First-principles data

We ran PBEsol on Co1 Ge1 Nb1 [P4/nmm, no. 129] and found that its energy of formation is -0.51 eV/atom.

When Cd2ZnS3 [P63mc] is calculated with LDA, the energy of formation is -0.73 eV/atom.

When Ba3 C4 Mg1 N8 [R-3m, no. 166] is calculated with N12-SX, the computed band gap is 3.72 eV.

We ran TASK on Cs1 Rh1 Se2 [R3m, no. 160] and found that its hole mass (harmonic mean over directions) is 1.110 m_e.